Calculated properties

YMn₂Ge₂ in I4/mmm, #139 was studied in HSE06, where its magnetization M equals 1.6 μB/atom.

RuO₄ (ruthenium tetroxide) in C2/c, #15 was studied in MACE-MPA-0+D3(BJ) (machine-learned potential), where its lowest zone-center optical phonon frequency (negative if imaginary) equals 45.54 cm-1.

Within HSE06, Li₅Cl₄F in R3̄m, #166 (remark: without LO-TO splitting) is found to have a top zone-centre optical mode of 447 cm-1.

Within HSE06, Mn2CdGe in I4mm is found to have a calculated VBM–CBM gap of 0.0 eV.